Calculated properties

F on O's site next to La on Al's site in alpha-Al2O3 (space group R-3c) (charge 0, spin 1/2, about C1 symmetry, nucleus: O with 4 Al at 1.86 to 1.98 Å, 1.9 Å from the atom with the most spin) was studied in PBEsol on HSE06 geometries (remark: this charge is never the stable one), where its isotropic ¹⁷O hyperfine coupling a equals -63.9 MHz, its axial ¹⁷O hyperfine coupling b (A∥ = a + 2b) equals -3.93 MHz, its quadrupole coupling eQVzz/h of ¹⁷O equals 2.14 MHz and its net spin on the atom (in its Voronoi cell) equals 0.036 electrons. CH3* dissociation to CH2* and H* on the Rh(211) surface at a precoverage of 7.5 CH3 nm⁻² (surface cell area 1.07 nm²) was studied in rev-vdW-DF2 (remark: the layer rearranges into a higher form than its reference, and a lower one may exist), where its C-H distance in the transition state (breaking bond) equals 1.49 Å, its magnitude of the transition state's imaginary frequency (rigid slab) equals 633 cm-1, its net Bader charge on the adsorbate in the transition state equals -0.19 e and its zero-point correction to the forward barrier equals -0.18 eV.